First-principles data

A (001)-oriented surface of orthorhombic BiGeTe$_3$ in No. 36 was studied in r2SCAN+rVV10, where its surface energy equals 0.14 J/m². rhombohedral UWO$_6$ in No. 148 was studied in r2SCANh, where its net magnetic moment equals 0.00 μB per atom. Pd3SnO8 in P21/c was studied in r²SCAN, where its density equals 7.21 g/cm³, its energy above competing phases equals 18 meV/atom and its cohesive energy equals 3.98 eV/atom. CsCuPTe2Se in P21/c was studied in r²SCAN, where its net magnetic moment equals 0.00 μB per atom. Zn2InPS2 in Cmc21 (temperature: 300) was studied in r2SCAN+rVV10, where its lattice thermal conductivity in its best direction at 300 K by the Boltzmann equation in r2SCAN equals 23.91 W/(m K), its mean lattice thermal conductivity with one isotope of each element at 300 K by the Boltzmann equation in r2SCAN equals 23.91 W/(m K), its share of the heat-carrying phonons' scattering that is by four-phonon collisions at 300 K by the Boltzmann equation in r2SCAN equals 21.0 %, its free path beyond which half of the heat is carried at 300 K by the Boltzmann equation in r2SCAN equals 399.1 nm, its lattice thermal conductivity along a at 300 K by the Boltzmann equation in r2SCAN equals 23.68 W/(m K) and its lattice thermal conductivity along b at 300 K by the Boltzmann equation in r2SCAN equals 22.38 W/(m K). AgUS3 in R-3 was studied in r²SCAN, where its calculated Kane energy of the transition across the least direct gap equals 0.03 eV. tetragonal PbCuOSe in No. 129 was studied in r²SCAN, where its resistivity times mean free path equals 22.2 10⁻¹⁶ Ω m², its resistivity times mean free path, along the best axis equals 15.9 10⁻¹⁶ Ω m², its resistivity times mean free path, along the worst axis equals 102.2 10⁻¹⁶ Ω m² and its spin polarisation of the current, negative for the minority spin equals 0.00 %. Within r²SCAN, tetragonal Lu$_6$RhN$_4$ in No. 139 is found to have a resistivity at 300 K of a square wire 8 nm wide in r2SCAN of 20.5 μΩ cm.